Simulation summary

Crystal	Symmetry	Theory	Rigidity modulus [GPa]	Modulus of elasticity [GPa]	Poisson ratio	Crystal density [g/cc]	Bulk modulus (K) [GPa]	Universal elastic anisotropy (A_U)	experiment
C2CuSc4	Cmcm	r2SCAN	52.7	136	0.29	3.95	108	0.32	-
AuGaMgY	F-43m	r2SCAN	28.4	76.2	0.34	7.75	80.2	0.75	-
DyCuS2	Pnma	r2SCAN	32.6	85.9	0.32	5.85	78.8	0.41	-
BaN4Zr3	P6_3/mmc	r2SCAN	124	305	0.23	7.01	190	0.06	-
Ga4Ir2ScZr	Amm2	r2SCAN	49.8	134	0.35	9.97	140	1.8	-
CrN4Zn3	Pmn2_1	r2SCAN	68.8	182	0.32	5.60	169	0.14	-
In2Pd9Ta	P4/mmm	r2SCAN	71.2	188	0.32	12	176	0.41	-
Ba4HfP4	P-43n	r2SCAN+rVV10	19.0	49.9	0.31	4.79	44.8	0.11	-
Ba2Pd6AgGe	C2/m	r2SCAN	28.1	74.5	0.33	8.17	69.7	0.24	-
O3PbZr	P2_1/c	r2SCAN	41.3	108	0.30	7.66	90.0	1.3	O3PbZr (Pbam): density = 8.3 g/cm³, bulk modulus = 102 GPa
ordered LaCu2As0.5P1.5	P-4m2	r2SCAN	44.1	116	0.32	6.77	108	0.49	-